{"formula": "Zr3SSe5", "sg": "P3m1", "case": "-1% biaxial strain in the (0001) plane", "xc": "DSH", "theoretical band gap [eV]": 1.0}